Computed values

Formula, System, Method, Remark, Result
bare Cu(111) surface, "reaction CoCp(CO)2 → Co(C5H5)(CO)* + CO* (CoCp(CO)2 = dicarbonyl(cyclopentadienyl)cobalt) at a full inhibitor layer of aniline (bound by aniline → C6H6N* + ½ H2; 5.4 per nm²), less one molecule per cell,, 1.48 nm² surface unit cell", r2SCAN+rVV10, -, partial charge of the reacting Co atom at the transition state from Bader analysis 0.50 e; partial charge of the reacting C atom at the transition state from Bader analysis 0.83 e
"TiN(111), with a full layer of O in the places of the next N, and H on one O in three, carrying the product of O-H* + CoCp(CO)2 → O-Co(CO)2* + CpH", "reaction Co(CO)2* + H2 → Co(CO)(H2)* + CO, 0.93 nm² surface unit cell", r2SCAN+rVV10, the precursor's own reaction is doubtful, partial charge of the reacting Co atom at the transition state from Bader analysis 0.83 e; partial charge of the reacting C atom at the transition state from Bader analysis 1.13 e
"model of the native oxide film on cobalt, wurtzite CoO(0001) with bridging OH at a surface density of 5.7 nm⁻²", "reaction Ru(PhEt)(Et-chd) → C16H21Ru* + H* (by C-H scission, and then H2O leaves to the gas, taking the surface's OH with it; Ru(PhEt)(Et-chd) = (1-ethyl-1,4-cyclohexadiene)(ethylbenzene)ruthenium), 1.40 nm² surface unit cell", r2SCAN+rVV10, -, partial charge of the reacting Co atom at the transition state from Bader analysis 1.23 e; partial charge of the reacting O atom at the transition state from Bader analysis -1.22 e; partial charge of the reacting C atom at the transition state from Bader analysis -0.47 e; partial charge of the reacting H atom at the transition state from Bader analysis 0.45 e